Computed values

Q: What does r2SCAN give for orthorhombic PdRhNiZr in Pmmm?
A: The reflectivity (450 nm) is 65 %, the reflectivity (550 nm) is 61 %, the reflectivity (633 nm) is 57 % and the reflectivity (650 nm) is 56 %.

Task: estimate the r2SCAN result for Zr2Pd3 in I4/mmm.
Answer: reflectivity (450 nm) 37 %, reflectivity (550 nm) 35 %, reflectivity (633 nm) 42 % and reflectivity (650 nm) 43 %